Simulation summary

[PET-OMat-S (machine-learned potential)] Li2Ag4ZnPb [R-3m]: enthalpy of formation = -0.2 eV/atom
[MACE-MPA-0 (machine-learned potential)] Ta3Nb4P7 [C2/m]: enthalpy of formation = -0.6 eV/atom
[MACE-MPA-0 (machine-learned potential)] ScGaP2O8 [P-4]: enthalpy of formation = -2.7 eV/atom
[PBEsol] PbTaVS6, 2D sheet (remark: doubtful: it includes the strain energy of another functional's geometry): enthalpy of formation = -0.7 eV/atom
[SevenNet-l3i5 (machine-learned potential)] AgNbO2S [Ima2]: enthalpy of formation = -1.4 eV/atom
[MS2] InGa5P3As3 [Pm] (remark: doubtful: it includes the strain energy of another functional's geometry): enthalpy of formation = -0.3 eV/atom
[TPSS] In2TeSe [R3m] (remark: doubtful: it includes the strain energy of another functional's geometry): enthalpy of formation = -0.4 eV/atom
[WC] PtPdNi2 [P4mm] (remark: doubtful: it includes the strain energy of another functional's geometry): enthalpy of formation = 0.0 eV/atom
[MACE-MPA-0 (machine-learned potential)] Ir8Ge3Si [Pmm2]: enthalpy of formation = -0.1 eV/atom
[SevenNet-0 (machine-learned potential)] Ge2SSe [R-3m]: enthalpy of formation = -0.2 eV/atom
[RPBE] Ag2Hf2O5 [P4/mmm] (remark: doubtful: it includes the strain energy of another functional's geometry): enthalpy of formation = -1.9 eV/atom
[PBEsol] Ni6BSi2 [P-62m]: enthalpy of formation = -0.6 eV/atom
[r2SCAN] AlB2N3 [R32] (remark: doubtful: it includes the strain energy of another functional's geometry): enthalpy of formation = -0.9 eV/atom
[rev-vdW-DF2] Pt2GeSi [P21] (remark: doubtful: it includes the strain energy of another functional's geometry): enthalpy of formation = -0.4 eV/atom
[r2SCAN] TiTaMoSi6 [P2]: enthalpy of formation = -0.5 eV/atom
[r2SCAN+rVV10] InB3N4 [Imm2]: enthalpy of formation = -0.2 eV/atom
[rSCAN] Hf2ZrTiSe8 [I-42m] (remark: doubtful: it includes the strain energy of another functional's geometry): enthalpy of formation = -1.2 eV/atom
[BLYP] Ta2Nb2VC5 [Imm2] (remark: doubtful: it includes the strain energy of another functional's geometry): enthalpy of formation = -0.6 eV/atom
[MACE-MPA-0 (machine-learned potential)] La2CoNiTe6 [R-3]: enthalpy of formation = -0.8 eV/atom
[PBE] Li2TaSbO6 [P4/m]: enthalpy of formation = -2.1 eV/atom
[PBE] Zn2TiGeO6 [R3]: enthalpy of formation = -1.9 eV/atom
[r2SCAN] HfWO4 [P21]: enthalpy of formation = -2.8 eV/atom
[PBE+D4] Ga2AlPAs2 [Imm2]: enthalpy of formation = -0.4 eV/atom
[PBE] SrNbO2S [P4/mmm] (remark: doubtful: it includes the strain energy of another functional's geometry): enthalpy of formation = -2.3 eV/atom
[PBE+U] Sr2TaVO7 [Cmcm]: enthalpy of formation = -3.2 eV/atom
[r2SCAN] CaSc2Sn2 [P4mm] (remark: doubtful: it includes the strain energy of another functional's geometry): enthalpy of formation = -0.4 eV/atom
[PBEsol] InGa2As2Bi [P3m1]: enthalpy of formation = -0.1 eV/atom
[r2SCAN+rVV10] CoRuAl2 [P4/mmm]: enthalpy of formation = -0.6 eV/atom
[LDA] CaIr2As2 [I4/mmm] (remark: doubtful: it includes the strain energy of another functional's geometry): enthalpy of formation = -0.5 eV/atom
[r2SCAN+rVV10] SnCdO2 [P4mm]: enthalpy of formation = -1.2 eV/atom
[PBEsol] Pt4GeSi3 [Cm]: enthalpy of formation = -0.7 eV/atom
[PBE] ferrous oxide (FeO) [Fm-3m], initially I4/mmm: enthalpy of formation = -0.9 eV/atom [experiment: formation enthalpy = -272 kJ/mol, or -1.41 eV/atom]